zircon (ZrSiO4), point defect F_{O} by DD-RSH-CAM → nearest-neighbour F–Si distance, charge state +1 1.65 Å, Δr(F) from the lattice site, q = +1 0.18 Å, nearest-neighbour F–Zr distance, charge state -1 2.07 Å, Δr(F) from the lattice site, q = -1 0.16 Å
GeSi3 (#115), point defect F_{Ge}, alloy with ordered site occupancies by DD-RSH-CAM → nearest-neighbour F–Si distance, charge state +1 1.64 Å, Δr(F) from the lattice site, q = +1 1.18 Å, nearest-neighbour F–Si distance, charge state 0 1.59 Å, Δr(F) from the lattice site, q = 0 1.13 Å, nearest-neighbour F–Si distance, charge state -1 1.60 Å, Δr(F) from the lattice site, q = -1 1.15 Å
4H-silicon carbide (#186), point defect F_{C}, lattice site of multiplicity 2 and Wyckoff letter b, bonded to 4 Si, bond lengths averaging 1.88 Å by HSE06 → nearest-neighbour F–Si distance, charge state -1 1.64 Å, Δr(F) from the lattice site, q = -1 0.86 Å
FeSi-type ruthenium monosilicide (#198), point defect F_{i} by DD-RSH-CAM → nearest-neighbour F–Si distance, charge state +1 1.68 Å, nearest-neighbour F–Si distance, charge state 0 1.68 Å